tetragonal Ir<sub>2</sub>PdZn<sub>9</sub> (P4/mmm) was studied in r²SCAN, where its electronic density of states N(E<sub>F</sub>) with SO coupling equals 0.35 per eV per atom.
Within r²SCAN+rVV10, cubic Cs<sub>2</sub>MgPuBr<sub>6</sub> (Fm-3m) is found to have an atomic volume of 35.0 Å^3/atom.
Within r²SCAN+rVV10, trigonal SnTe<sub>2</sub> (P-3m1) is found to have an interband ε<sub>2</sub> averaged over 800–2500 nm of 14.
ZrPd6Ag (P4/mmm) was studied in r²SCAN, where its Fermi-level DOS projected onto Zr 4d orbitals (per eV per Zr atom) equals 0.62, its Fermi-level DOS projected onto Pd 4d orbitals (per eV per Pd atom) equals 0.72 and its Fermi-level DOS projected onto Ag 4d orbitals (per eV per Ag atom) equals 0.13.
SrNi3B (Imma) was studied in r²SCAN, where its width of the energy range where the principal components of Re ε differ in sign equals 0.00 eV and its interband ε<sub>2</sub> averaged over 800–2500 nm equals 34.
monoclinic Pd<sub>2</sub>Te<sub>2</sub>Se (P2<sub>1</sub>/m) was studied in r²SCAN, where its volume-normalised absorption cross-section of a small spherical particle in water over 400–700 nm equals 21 μm²/μm³ and its volume-normalised absorption cross-section of a small spherical particle in water over 700–1350 nm equals 4.4 μm²/μm³.
orthorhombic K<sub>2</sub>Ag<sub>2</sub>SnTe<sub>4</sub> (Fmm2) was studied in r²SCAN+rVV10, where its K 3p orbital occupancy per atom equals 6.0, its band center ε_3p − E<sub>VBM</sub> of occupied K states equals -14.35 eV, its Ag 4d orbital occupancy per atom equals 9.9, its band center ε_4d − E<sub>VBM</sub> of occupied Ag states equals -4.05 eV, its Sn 5s orbital occupancy per atom equals 1.4 and its band center ε_5s − E<sub>VBM</sub> of occupied Sn states equals -8.10 eV.
Within r²SCAN, tetragonal TiRu<sub>4</sub>Al<sub>3</sub> (I4/mmm) is found to have an optical reflectivity R at 450 nm of 46 %, an optical reflectivity R at 550 nm of 39 %, an optical reflectivity R at 633 nm of 39 % and an optical reflectivity R at 650 nm of 40 %.